We ran ωB97M-V/SMD//B3LYP-D4 on the wet-etch step in which aqueous F⁻ breaks the In-N bond of the InN cluster model In(OH)F(H₂O)-NHIn(OH)₂(H₂O) (3 added explicit waters, c(etchant) = 1 mol/L, via initial addition of the new group to the metal) (remark: this method missed its lab check; includes the metal's uptake of water; the metal may hold too few waters; forms with a further bridge, which can be much lower, were left out) and found that its electronic energy of the pre-reaction complex with respect to the separated reactants is -109.2 kJ mol⁻¹, its Eel(TS1, In-F formation) − Eel(separated reactants) is -82.6 kJ mol⁻¹, its electronic energy of the pre-cleavage intermediate bearing a new non-water ligand on the metal, referenced to the free reactants is -123.3 kJ mol⁻¹, its electronic energy of the indium–nitrogen bond cleavage transition state (TS2) referenced to the infinitely separated reactants is -56.2 kJ mol⁻¹ and its electronic energy of the post-reaction complex with respect to the separated reactants is -112.6 kJ mol⁻¹. We ran ωB97M-V/SMD//B3LYP-D4 on the hydrolytic cleavage of the Si-Si bond of Si(OH)F₂-SiH₃ in liquid water (cluster model for Si) (neat H₂O, associative path, 3 added explicit H₂O) (remark: this method missed its lab check) and found that its electronic energy of the pre-reaction complex with respect to the separated reactants is -30.2 kJ mol⁻¹, its ΔEel(separated reactants → TS1, Si–O formation + 2 H transfers) is 3.8 kJ mol⁻¹, its ΔE_elec of the intermediate (adduct) vs. separated reactants is -29.6 kJ mol⁻¹, its electronic energy of the second transition state relative to the separated reactants (Si-Si breaks and 3 H transfers) is 48.8 kJ/mol and its electronic energy of the post-reaction complex with respect to the separated reactants is -142.6 kJ mol⁻¹. We ran ωB97M-V/SMD//B3LYP-D4 on H₂O₂-mediated oxidation of the SiGe model compound GeH(SiH₃)(OH)–H at the Ge–H bond in water (one-step oxidation, [etchant] = 1 M, 3 extra explicit H2O) (remark: this method missed its lab check) and found that its electronic energy of the pre-reaction complex with respect to the separated reactants is -31.9 kJ mol⁻¹ and its electronic energy of the post-reaction complex with respect to the separated reactants is -423.2 kJ mol⁻¹. We ran ωB97M-V/SMD//B3LYP-D4 on the cleavage by aqueous H₂SO₄ of the Ti–N bond in a Ti(OH)₃-NHTi(OH)₃ cluster modeling the oxidized surface of titanium nitride (3 extra explicit H2O, [preassociated etchant] = 1 M, via initial coordination of the entering group to the metal) (remark: this method missed its lab check; includes the metal's uptake of water; the metal may hold too few waters; forms with a further bridge, which can be much lower, were left out) and found that its electronic energy of the pre-reaction complex with respect to the separated reactants is -136.0 kJ mol⁻¹, its Eel(TS1, Ti-O formation) − Eel(separated reactants) is -123.2 kJ mol⁻¹, its electronic energy change from the separated reactants to the first intermediate (metal bearing a new group other than water, bond still intact) is -172.3 kJ mol⁻¹, its E_elec of the Ti–O bond-forming transition state TS2 relative to the sum of the isolated reactant energies is -150.7 kJ mol⁻¹, its electronic energy of the second intermediate (bond intact, new non-water ligand on the metal) relative to separated reactants is -172.0 kJ mol⁻¹ and its electronic energy of the post-reaction complex with respect to the separated reactants is -212.4 kJ mol⁻¹. We ran ωB97M-V/SMD//B3LYP-D4 on the aqueous cleavage of the W-O bond of WO2(OH)-OWO2OH (a cluster model of WO3) by HCl (3 further explicit waters, etchant at 1 mol/L, its parts already together, a path on which the metal first binds the new group) (remark: this method missed its lab check; includes the metal's uptake of water; the metal may hold too few waters; forms with a further bridge, which can be much lower, were left out) and found that its electronic energy of the pre-reaction complex with respect to the separated reactants is -99.8 kJ mol⁻¹, its Eel(TS1, W-Cl formation) − Eel(separated reactants) is -87.0 kJ mol⁻¹, its electronic energy change from the separated reactants to the first intermediate (metal bearing a new group other than water, bond still intact) is -109.2 kJ mol⁻¹, its relative electronic energy of TS2 (H transfer, separated reactants as zero) is -65.9 kJ mol⁻¹, its electronic energy of the second intermediate (bond intact, new non-water ligand on the metal) relative to separated reactants is -86.3 kJ mol⁻¹ and its electronic energy of the post-reaction complex with respect to the separated reactants is -41.2 kJ mol⁻¹. When Si-O bond breaking by H₂SO₄(aq) in SiO₂ modeled as a Si(OSiH₃)₂F-OSiH₃ cluster (1 M pre-complexed etchant, +3 explicit H2O, associative route) is calculated with ωB97M-V/SMD//B3LYP-D4 (remark: this method missed its lab check), the electronic energy of the pre-reaction complex with respect to the separated reactants is -42.3 kJ mol⁻¹, the Eel(TS1, Si-O formation) − Eel(separated reactants) is -6.4 kJ mol⁻¹, the electronic energy of the first intermediate (adduct) relative to the separated reactants is -17.4 kJ mol⁻¹, the relative electronic energy of TS2 (H transfer, separated reactants as zero) is 8.4 kJ mol⁻¹, the E_elec rel. to isolated reactants (2nd intermediate, adduct) is -0.9 kJ mol⁻¹ and the electronic energy of TS3 (Si-O bond cleavage) relative to the separated reactants is -3.0 kJ mol⁻¹. We ran ωB97M-V/SMD//B3LYP-D4 on the aqueous cleavage of the Sn-O bond of Sn(OH)3-OZn(OH)(H2O)2 (a cluster model of an oxide of In, Ga, Zn or Sn, such as IGZO or ITO) by oxalic acid (3 further explicit waters, etchant at 1 mol/L) (remark: this method missed its lab check; includes the metal's uptake of water; the metal may hold too few waters; forms with a further bridge, which can be much lower, were left out) and found that its electronic energy of the pre-reaction complex with respect to the separated reactants is -138.4 kJ mol⁻¹ and its electronic energy of the post-reaction complex with respect to the separated reactants is -210.3 kJ mol⁻¹. When the H₃PO₄-promoted aqueous-phase hydrolysis of the Si-O linkage in the Si(OSiH₃)₂F-OSiH₃ cluster representing SiO₂ (3 additional explicit H₂O, etchant at 1 mol L⁻¹, associative reaction path) is calculated with ωB97M-V/SMD//B3LYP-D4 (remark: this method missed its lab check), the electronic energy of the pre-reaction complex with respect to the separated reactants is -35.6 kJ mol⁻¹, the Eel(TS1, Si-O formation) − Eel(separated reactants) is -16.2 kJ mol⁻¹, the electronic energy of the first intermediate (adduct) relative to the separated reactants is -22.8 kJ mol⁻¹, the relative electronic energy of TS2 (H transfer, separated reactants as zero) is -6.0 kJ mol⁻¹, the E_elec rel. to isolated reactants (2nd intermediate, adduct) is -15.3 kJ mol⁻¹ and the electronic energy of the third saddle point (H transfer) relative to the separated-reactant limit is -3.4 kJ mol⁻¹. We ran ωB97M-V/SMD//B3LYP-D4 on the aqueous cleavage of the Si-O bond of Si(CH3)2(OH)-OSiH3 (a cluster model of a low-k organosilicate) by HF (3 further explicit waters, etchant at 1 mol/L, associative path) (remark: this method missed its lab check) and found that its electronic energy of the pre-reaction complex with respect to the separated reactants is -30.6 kJ mol⁻¹, its ΔEel(separated reactants → TS1, Si–F formation + 3 H transfers) is 34.6 kJ mol⁻¹, its electronic energy of the first intermediate (adduct) relative to the separated reactants is 14.2 kJ mol⁻¹, its relative electronic energy of TS2 (H transfer, separated reactants as zero) is 16.4 kJ mol⁻¹, its E_elec rel. to isolated reactants (2nd intermediate, adduct) is 15.3 kJ mol⁻¹ and its E_elec of the Si–O cleavage/H-transfer transition state TS3 relative to the sum of the isolated reactant energies is 14.8 kJ mol⁻¹. When the aqueous cleavage of the Si-C bond of Si(OH)3-C≡CH (a cluster model of a low-k film, as made or after a plasma) by HF (3 additional explicit H₂O, etchant at 1 mol L⁻¹, associative reaction path) is calculated with ωB97M-V/SMD//B3LYP-D4 (remark: this method missed its lab check), the electronic energy of the pre-reaction complex with respect to the separated reactants is -36.3 kJ mol⁻¹, the ΔEel(separated reactants → TS1, Si–F formation + 2 H transfers) is -7.5 kJ mol⁻¹, the ΔE_elec of the intermediate (adduct) vs. separated reactants is -36.3 kJ mol⁻¹, the ΔE‡_elec (separated reactants → TS2, Si–C bond rupture, 2 × H transfer) is 18.2 kJ mol⁻¹ and the electronic energy of the post-reaction complex with respect to the separated reactants is -116.1 kJ mol⁻¹. We ran ωB97M-V/SMD//B3LYP-D4 on the aqueous cleavage of the Zn-O bond of Zn(OH)(H2O)2-OSn(OH)3 (a cluster model of an oxide of In, Ga, Zn or Sn, such as IGZO or ITO) by H2O2 (keeping its O-O bond) (3 added explicit waters, c(etchant) = 1 mol/L, via initial addition of the new group to the metal) (remark: this method missed its lab check; includes the metal's uptake of water; the metal may hold too few waters; forms with a further bridge, which can be much lower, were left out) and found that its electronic energy of the pre-reaction complex with respect to the separated reactants is -144.5 kJ mol⁻¹, its Eel(TS1, Zn-O formation) − Eel(separated reactants) is -119.2 kJ mol⁻¹, its electronic energy of the pre-cleavage intermediate bearing a new non-water ligand on the metal, referenced to the free reactants is -128.1 kJ mol⁻¹, its electronic energy of the second transition state relative to the separated reactants (2 Zn-O bonds break) is -122.7 kJ/mol and its electronic energy of the post-reaction complex with respect to the separated reactants is -121.9 kJ mol⁻¹. When the acid-hydrolytic rupture of the Si–N linkage of Si(NHSiH₃)(OH)₂-NHSiH₃ (a molecular model of silicon nitride) by H₃O⁺ in aqueous media (3 additional explicit H₂O, etchant at 1 mol L⁻¹, associative reaction path) is calculated with ωB97M-V/SMD//B3LYP-D4 (remark: this method missed its lab check), the electronic energy of the pre-reaction complex with respect to the separated reactants is -53.9 kJ mol⁻¹, the Eel(TS1, Si-O formation) − Eel(separated reactants) is -32.4 kJ mol⁻¹, the electronic energy of the first intermediate (adduct) relative to the separated reactants is -56.4 kJ mol⁻¹, the relative electronic energy of TS2 (H transfer, separated reactants as zero) is -42.8 kJ mol⁻¹, the E_elec rel. to isolated reactants (2nd intermediate, adduct) is -48.2 kJ mol⁻¹ and the electronic energy of the third saddle point (H transfer) relative to the separated-reactant limit is -42.0 kJ mol⁻¹.